{"compound": "CoRuBr6", "space_group": "C2/m", "method": "hybrid DFT (HSE06)", "maximum local spin moment [Bohr magnetons]": 1.548}
{"compound": "Sc4ZrO", "space_group": "C2/c, no. 15", "system": "uniaxial strain ∥ [100]: +4.5%", "method": "DFT (r2SCAN)", "maximum first-shell bond length around scandium [angstrom]": 2.313, "mean transverse strain ε_trans [%]": -1.089}
{"compound": "C16H10CdN4O2", "space_group": "P-1, no. 2", "method": "r²SCAN+D3(BJ)", "compression modulus [GPa]": 17}
{"compound": "Ag4SnSiS6", "space_group": "Cm, no. 8", "method": "PET-OMat-S (machine-learned potential)", "compression modulus [GPa]": 49}
{"compound": "LiAlTi2O6", "space_group": "Pmm2, no. 25", "method": "DFT (r2SCAN)", "remark": "doubtful", "effective mass of electrons [m₀]": 2.96}
{"compound": "Sr2Ag2MnO2Se2", "space_group": "I4/mmm, no. 139", "method": "DFT (r2SCAN)", "transverse acoustic velocity v_T in polycrystalline form [km/s]": 2.399, "Debye characteristic temperature from elastic data [K]": 299.8}
{"compound": "W3MoSe4Te4", "space_group": "Cm, no. 8", "method": "DFT (r2SCAN)", "remark": "doubtful: it includes the strain energy of another functional's geometry", "E_f [eV per atom]": -0.37}
{"compound": "Ru2Mo2Si3Ge", "space_group": "P4mm, no. 99", "method": "PET-OMat-S (machine-learned potential)", "compression modulus [GPa]": 209}
{"compound": "Mo2Cu3", "space_group": "P4/nmm", "method": "PET-OMat-S (machine-learned potential)", "remark": "without LO-TO splitting", "top zone-centre optical mode [cm⁻¹]": 250}
{"compound": "Tl2VSCl5", "space_group": "I4mm, no. 107", "method": "rMS-RPBEl", "effective mass of electrons [m₀]": 2.40}
{"compound": "CaMn7O12", "space_group": "Im-3", "method": "HLE17", "remark": "not the ground state", "total magnetic moment per atom [μ_B/atom]": 1.35}
{"compound": "Ag2SnP2", "space_group": "P-3m1, no. 164", "method": "DFT (PBEsol)", "calculated band-gap energy [eV]": 0.00}
{"compound": "ZrTa4Mo", "space_group": "Amm2, no. 38", "system": "-1.5% biaxial strain parallel to (010)", "method": "DFT (r2SCAN)", "density of states within about 0.2 eV of the Fermi energy [states/eV per atom]": 1.282, "E_strain [meV atom⁻¹]": 5.872, "average of the two in-plane principal stresses (tension taken as positive) [GPa]": -3.371}
{"compound": "NbCoNi2Al4", "space_group": "P4/mmm, no. 123", "method": "DFT (PBEsol)", "calculated band-gap energy [eV]": 0.00}
{"compound": "SrAuBi", "space_group": "P-6m2, no. 187", "method": "DFT (PBEsol)", "E_f [eV per atom]": -0.69}
{"compound": "C2H6Se6", "space_group": "P21/c, no. 14", "method": "MS1", "remark": "doubtful: it includes the strain energy of another functional's geometry", "E_f [eV per atom]": 0.24}